Calculated properties

adsorbate-free Si(100) with buckled Si-Si dimers in a p(2×2) arrangement, surface Si atom (bonded to 3 Si, and to In of the adsorbate; 0.2 Å below the adsorbate-free surface's top heavy atom; one of 2 alike) beside intact adsorbed InCl3, surface concentration Γ = 0.85 nm⁻² by HSE06 ΔSCF on r²SCAN+rVV10 geometries (remark: its lab check passed, but had no case like this; partly dissociated, with a bond stretched by over 18%; at best metastable, as a reacted form is lower) => core-level Si 2p3/2 binding energy (from the vacuum level of the adsorbate-free surface, calibrated to one measured line) 104.23 eV, core-level Si 2p3/2 binding-energy shift (relative to the substrate's own line) -0.06 eV